The (110) surface of Y4NbN5 in I4 (5.3 Å film) was studied in LDA (remark: doubtful: it includes the strain energy of another functional's geometry), where its γ$_{surf}$ equals 2.21 J m⁻².
Within HSE06, the (001) facet of CrNiP in Pnma (6.7 Å thin film) (remark: not the ground state; doubtful: it includes the strain energy of another functional's geometry) is found to have a γ$_{surf}$ of 1.74 J m⁻².
The (100) facet of Ni$_{2}$HfGe$_{2}$ in P4/nmm (5.6 Å thin film) was studied in r2SCAN, where its γ$_{surf}$ equals 1.70 J m⁻².
Within r2SCAN, the (11$\bar{2}$0) facet of Rb$_{3}$OI in P6$_{3}$/mmc (15.4 Å thin film) is found to have a γ$_{surf}$ of 0.14 J m⁻².
Within HSEsol+SOC, the (110) facet of Ti$_{2}$MoAl in P4/mmm (11.4 Å thin film) (remark: doubtful: it includes the strain energy of another functional's geometry) is found to have a γ$_{surf}$ of 2.53 J m⁻².
Within MACE-MPA-0 (machine-learned potential), the (001) facet of V$_{2}$Ru in Cmcm (4.2 Å thin film) is found to have a γ$_{surf}$ of 2.34 J m⁻².
Within HSE06, the (110) facet of ScCuSe$_{2}$ in C2/m (11.1 Å thin film) is found to have a γ$_{surf}$ of 0.55 J m⁻².
The (10$\bar{1}$0) facet of Nb$_{2}$RhAl$_{3}$ in P6$_{3}$/mmc (13.5 Å thin film) was studied in PBEsol, where its γ$_{surf}$ equals 2.06 J m⁻².